DFT results

r2SCAN+rVV10 run on a rearranged form of fluorinated α-Al2O3(1-102), with terminal F and bridging F, after adsorbing 6.6 HF per nm², 1.22 nm² cell (remark: a rebuilt layer, which a real surface needn't reach; from a provisional projection) finished: average ICOHP of intact back bonds to F and O before modification, for surface Al that bonds to 1 added F = -5.75 eV, modified-surface average ICOHP of uncleaved back bonds to fluorine and oxygen, for surface aluminum bound to 1 of the introduced fluorine atoms = -5.09 eV